Simulation summary

We ran r2SCAN+rVV10 on InSn4Te5 [R-3m] and found that its atomic volume is 31.2 Å³/atom.